DFT results

EuZnAsH (P3m1, No. 156) by r2SCAN -> formation energy from the elements -0.9 eV per atom
CsCo(SeO4)2 (P-1) by r2SCAN+U -> nearest-neighbour Se–O distance 1.62 angstrom, nearest-neighbour Co–O distance 1.96 angstrom, nearest-neighbour Cs–O distance 3.13 angstrom
intermetallic Pd₅Cu₄In (P4/mmm, No. 123) by r2SCAN -> ⟨q_Bader⟩(Pd) -0.33 e, ⟨q_Bader⟩(Cu) 0.24 e, ⟨q_Bader⟩(In) 0.71 e
LaCu₂GeN (Cmcm, No. 63) by r2SCAN -> 400–700 nm absorption cross section per volume of a sphere in water in the small-particle limit 21 μm²/μm³, 700–1350 nm absorption cross section per volume of a sphere in water in the small-particle limit 9.5 μm²/μm³
Y₈C₃Se₄S (R3̄m, No. 166) by r2SCAN -> ε2^inter(3 eV) 3.8, ε2^inter(5 eV) 7.1
La6Ir3Au2 (C2/m) by r2SCAN -> 400–700 nm absorption cross section per volume of a sphere in water in the small-particle limit 19 μm²/μm³, 700–1350 nm absorption cross section per volume of a sphere in water in the small-particle limit 5.8 μm²/μm³
Cs₂AlBSe₄ (C2, No. 5) by r2SCAN+rVV10 -> nearest-neighbour B–Se distance 2.11 angstrom, nearest-neighbour Al–Se distance 2.37 angstrom, nearest-neighbour Cs–Se distance 3.59 angstrom
lithium strontium copper nitride LiSr₂CuN₂ (P4₂/mnm, No. 136) by r2SCAN -> ab-plane effective electron mass 0.42 m_e, electron effective mass along c 1.1 m_e